Calculated properties

r²SCAN gives Ce4Tl2O11 [P2_1/c, monoclinic] a computed energy band gap of 2.0 eV. HSE gives In7Cu8BaO15F [Cm, monoclinic] a computed energy band gap of 1.7 eV. HSE gives Cd2Cr3IrS8 [R-3m] a computed energy band gap of 2.5 eV. HSE predicts that YS2 [P2_1/c, monoclinic] has a computed energy band gap of 1.1 eV.